Y2Cu3GaGe4 (P-4m2), neutral Y-on-Ge antisite (site 2 of 3), 30-atom cell; r2SCAN meta-GGA; near-Fermi-level density of states (DOS, window half-width ≈ 0.4 eV) 0.333 states/eV per atom
fcc Rh; BEEF-vdW; near-Fermi-level density of states (DOS, window half-width ≈ 0.4 eV) 1.577 states/eV per atom
Sn$_6$AsTe$_3$S$_2$ (#12); TM; near-Fermi-level density of states (DOS, window half-width ≈ 0.4 eV) 0.319 states/eV per atom
CaCu$_2$Al$_2$ (#139); DFT (PBEsol); near-Fermi-level density of states (DOS, window half-width ≈ 0.4 eV) 0.473 states/eV per atom